{"compound": "single layer SnGeSe2 of SnS type (upper: Ge and Se, lower: Sn and Se)", "system": "optimized from a polar starting geometry", "method": "DFT-LDA", "remark": "not checked against measurements", "effective charge per metal atom averaged over the polar displacement [e]": 5.4}